ordered Sr0.5Ca0.5NbO3 (P4/mmm, #123) / PBEsol / lattice parameter a: 3.997 Å / unit-cell edge length c: 7.993 Å / density ρ: 5.324 g/cm3 / average nearest-neighbor distance: 2.158 Å